DFT results

r2SCAN run on ZrCoRhSi2 (I-4m2) finished: electronic density of states at the Fermi level N(EF) = 0.37 per eV per atom